Substitutional arsenic on the tin site (As_{Sn}) in ordered Sn0.25Si0.75 in #12 (sublattice concentration 1/8) was studied in PBE, where its energy of substitution equals -0.48 eV.
Within rSCAN, substitutional gallium on the antimony site (Ga_{Sb}) in Mg4InSb in #166 (sublattice concentration 1/4) (remark: doubtful: it includes the strain energy of another functional's geometry) is found to have an energy of substitution of 0.44 eV.